DFT (PBEsol) run on CrWB2 (I41md) finished: D(E) averaged from about 0.4 eV below to about 0.4 eV above EF = 0.538 states/eV per atom, alloy formation enthalpy from the I41/amd parent compounds CrB and WB = 12.14 meV atom⁻¹
DFT (LDA) run on Mn₃ZnC (Pm3̄m, cubic), point defect P_{C}, 25% P finished: D(E) averaged from about 0.4 eV below to about 0.4 eV above EF = 0.814 states/eV per atom, spin polarization near the Fermi level = -38.13 %, total spin moment ms of the cell = 26.98 Bohr magnetons, largest local magnetic moment (spin contribution) = 2.513 Bohr magnetons
SG4 run on SnGeSi₄ (P3m1, trigonal), point defect P_{Ge} (next to 1 Ge and 3 Si), 1 in 6 finished: D(E) averaged from about 0.4 eV below to about 0.4 eV above EF = 0.190 states/eV per atom
rVV10 run on BaZn2GeSi (I4mm) finished: D(E) averaged from about 0.4 eV below to about 0.4 eV above EF = 0.207 states/eV per atom